Calculated properties

ordered Sc0.75Al0.25N [Pmmm, No. 47], +1.5% biaxial strain parallel to (100), zero out-of-plane strain by HSE03 → computed smallest direct gap 1.200 eV